{"formula": "trigonal Mo3TaS7Te", "sg": "P3m1", "xc": "r2SCAN+D3(BJ)", "volume per atom [A^3/atom]": 19.0}
{"formula": "monoclinic Ni2Pd2TiZr2As4", "sg": "Pm", "case": "-3% biaxial strain parallel to (001)", "xc": "PET-OMat-S+D3(BJ) (machine-learned potential)", "volume per atom [A^3/atom]": 15.7}
{"formula": "tetragonal SnInNiPd", "sg": "P4mm", "xc": "vdW-DF2", "volume per atom [A^3/atom]": 21.1}
{"formula": "NpBi", "sg": "Fm-3m", "xc": "GGA-PBEsol", "volume per atom [A^3/atom]": 30.8}
{"formula": "monoclinic ZrHf2O", "sg": "Cc", "xc": "HSE", "volume per atom [A^3/atom]": 17.5}
{"formula": "monoclinic Sn2Ni3Cu3", "sg": "Pm", "case": "+2.4% biaxial strain parallel to (010)", "xc": "GGA-PBEsol", "volume per atom [A^3/atom]": 13.4}
{"formula": "tetragonal InCuBa2O3S", "sg": "P4/nmm", "xc": "r²SCAN", "volume per atom [A^3/atom]": 17.8}
{"formula": "hexagonal PbMn3Ge2", "sg": "P6/mmm", "xc": "GGA-PBEsol", "volume per atom [A^3/atom]": 15.8}